Compound  Space group  Case  Theory  Remark  Result  expt.
LaFeSi  P4/nmm  -  SevenNet-l3i5 (machine-learned potential)  -  V/N 20.0 Å³ per atom  -
Ga3AlSb2As2  P-4m2  Zn substituting for Al, 1 in 4  GGA-PBEsol  -  substitutional energy 0.40 eV  -
ordered W0.5Mo0.5 (110)  Cmme  9.0-Å-thick slab  DFT-LDA  -  work function Φ 4.53 eV  -
GaSe  P-6m2  Si replacing Ga (Si_Ga) (site 2 of 2), substituted fraction x = 1/16  PBE+D3(BJ)  doubtful  net spin magnetic moment per cell 0.100 Bohr magnetons; largest on-site spin moment 0.009 Bohr magnetons  -
rock-salt NbC (001)  -  8.9-Å-thick slab  DFT-LDA  -  calculated band-gap energy 0.00 eV  bulk NbC (NaCl type, Fm-3m): band gap 0 eV (a metal, no gap)
Ti2CrN3  I4/mmm  -  PET-OMat-S (machine-learned potential)  -  polycrystalline shear modulus in the Voigt-Reuss-Hill approximation 141.6 GPa; E_VRH 356.0 GPa; elastic stiffness constant C11 456.4 GPa; elastic stiffness constant C12 170.9 GPa; elastic stiffness constant C13 125.2 GPa; elastic stiffness constant C33 444.2 GPa  -
fluorite CdF2  Fm-3m  (111) surface, 15.9 Å film  GGA-PBE  -  mean distance to the closest neighbouring atom 2.379 Å; extent of the slab's atomic coordinates along the surface normal 14.34 Å; min. internuclear distance 2.378 Å  -
HfMoO5 (100)  Pmn21  5.7-Å-thick slab  PET-MAD-S 1.6 (machine-learned potential)  -  surface energy 0.40 J/m^2  -